First-principles data

crystal  space group  case  functional  remark  result
Bi2STeCl2  #156  bromine replacing chlorine (site 1 of 2), 1-in-8 replacement  HSE06+D3(BJ)  doubtful: it includes the strain energy of another functional's geometry  substitution energy 0.12 eV
Nb2Co12P7  #174  -  N12  -  density of states within about 0.4 eV of the Fermi level 0.940 states/eV per atom; spin polarisation near the Fermi level -11.02 %; largest spin moment on one atom 0.481 μB
AgSnBi  R-3m  neutral Sn vacancy, 24-atom cell  HISS  -  density of states within about 0.4 eV of the Fermi level 0.237 states/eV per atom
Ti3GeC  #63  (110) face, d_slab = 12.1 Å  HSE06  -  work function 3.49 eV
B2 PdCu  Pm-3m  Bi substituting for Pd, 1 in 16  r2SCAN  doubtful  density of states within about 0.4 eV of the Fermi level 0.482 states/eV per atom
V2PdNi  #65  -  r2SCAN  -  density 8.703 g/cm³; mean distance to the nearest neighbour 2.572 Å; mean distance from Ni to its 12 nearest neighbours 2.623 Å
Sr2Ni3  #164  (10-10) face, d_slab = 7.0 Å  PBEsol  -  magnetic moment 0.22 μB/atom
MnRu2Al5  #139  -  PBEsol+DMFT  -  calculated band gap 0.00 eV
strontium arsenide (Sr3As2)  #164  (0001) face, d_slab = 20.2 Å  PBEsol  -  electron affinity 2.08 eV
KPrO2  #166  -  HSE06  -  calculated band gap 0.00 eV
L12 TiAl3  Pm-3m  Hg substituting for Al, 1 in 24  PBEsol  -  density of states within about 0.4 eV of the Fermi level 0.548 states/eV per atom
AlB2-type manganese diboride  #191  yttrium replacing manganese, 1-in-8 replacement  optB86b-vdW  -  density of states within about 0.4 eV of the Fermi level 0.370 states/eV per atom; spin polarisation near the Fermi level 4.10 %; net spin moment of the cell 2.261 μB; largest spin moment on one atom 2.591 μB